Computed values

Task: estimate the r2SCAN meta-GGA result for W2Fe6C [Cmmm, orthorhombic].
Answer: max. atomic moment 2.77 μB, J_s 1.55 T, absolute value of the spin polarization at E_F 5 % and FM stabilisation energy against the most favourable competing order 40.5 meV per magnetic atom

Task: estimate the r2SCAN meta-GGA result for Mo3C2H [P63/mmc, hexagonal].
Answer: E_form -0.1 eV/atom